Computed values

[DFT (PBEsol)] orthorhombic ordered MnSi₁.₅Ge₀.₅ (space group Amm2): MnSi₂–MnGe₂ mixing energy (I4/mmm endmembers as reference) = 28.93 meV per atom
[r2SCAN meta-GGA] tetragonal AgCu₂Ni (space group I4/mmm), (100) slab, 3.7 Å thick: surface energy per unit area = 1.5 J/m²